## LaCoGe2 (Cmcm), (001) surface, 12.6 Å film
LDA results
E_vac − E_F: 3.91 eV

## Cu2MgPd3 (P-3m1), (10-10) surface, 3.7 Å thin film
r2SCAN results
remark: doubtful: the k-mesh, or the interpolation on it, may be too coarse
E_vac − E_F: 4.70 eV

## SeTi3 (I-4), (100) surface, 10.1 Å thin film
PBEsol results
E_vac − E_F: 3.40 eV

## Hf4Ru5Y (P4/mmm), (110) surface, 9.1 Å thin film
HISS results
E_vac − E_F: 4.21 eV

## AuIn8 (I4/mmm), (110) surface, 13.9 Å film
HSE06 results
E_vac − E_F: 4.12 eV

## Pt2Th (I4/mmm), (100) surface, 4.1 Å thin film
r2SCAN results
remark: doubtful
E_vac − E_F: 3.93 eV

## HfP2Y, (11-20) slab, slab thickness of about 8 Å, surface indexed in the ordered cell
HSE06 results
E_vac − E_F: 3.68 eV

## Al3Ca3NiSi2 (P-62m), (10-10) surface, 5.9 Å thin film
BLYP results
E_vac − E_F: 2.39 eV

## L12 Al3Ti (Pm-3m), (111) surface, 11.4 Å thin film
OFR2 results
E_vac − E_F: 4.39 eV

## MnSe4Sn (P2/m), two-dimensional crystal, 2-layer
r2SCAN results
remark: doubtful
E_vac − E_F: 5.86 eV

## PtRuScSn (I-4m2), (100) surface, 10.7 Å thin film
optB88-vdW results
E_vac − E_F: 4.20 eV

## ZrAuGa, (11-20) film, about 9 Å thick, with Ag for the outermost Au
SOGGA results
E_vac − E_F: 4.38 eV

## As2BaPt2 (I4/mmm), (100) surface, 4.5 Å thin film
PBEsol results
E_vac − E_F: 3.57 eV

## CaPtAl, (10-10) film, about 12 Å thick (on the ordered crystal's own axes), with Zr for the outermost Ca
r2SCAN results
E_vac − E_F: 3.56 eV

## CuGaZr (Pnma), (100) surface, 12.9 Å thin film
r2SCAN results
E_vac − E_F: 4.65 eV

## CuSr2, (110) slab, roughly 8 Å in thickness, outermost Cu sites occupied by Au
optB88-vdW results
E_vac − E_F: 2.69 eV